When an O atom (bonded to 1 In and 2 Ga; 3.55 Å from the defect) at interstitial H (charge -1; as H on metal; nearest metals Zn at 1.6 Å, Zn at 1.7 Å, Ga at 2.5 Å, Ga at 2.8 Å and In at 3.5 Å) in glassy InGaZnO<sub>4</sub> is calculated with LAK on r2SCAN geometries (remark: such values missed their lab check; a learned potential made the glass; usually not the lowest form at this charge; includes a lasting rearrangement of the glass), the nuclear quadrupole coupling constant C_Q of ¹⁷O is 5.07 MHz.